r²SCAN+U+rVV10 predicts that CoCl3F4 (No. 2) has an atomic volume of 18.1 A^3/atom.
r²SCAN + spin-orbit coupling predicts that PbPtPuO6 (No. 163) has a r2SCAN+SOC band gap of 1.01 eV.
r²SCAN + spin-orbit coupling predicts that PdCrO4 (C2/c) has a SOC-induced valence-band spin splitting of 0.00 meV, a valence-band spin-splitting coefficient α of 0.00 eV Å, a spin splitting of the conduction band of 0.00 meV and a k-linear conduction-band spin-splitting coefficient of 0.00 eV Å.
r²SCAN shifted to the HSE06 gap predicts that Sr2CdO2Cl2 (No. 12) has a direct absorption onset at α = 1 μm⁻¹ of 5.08 eV, a calculated onset energy in excess of the band gap E_g of 0.33 eV, a direct absorption onset at α = 10 μm⁻¹ of 5.86 eV, an absorption coefficient at 589 nm from direct transitions of 0.00 per μm and a maximum theoretical PV efficiency for a 0.5-micrometer-thick absorber (direct absorption only) of 0.0 %.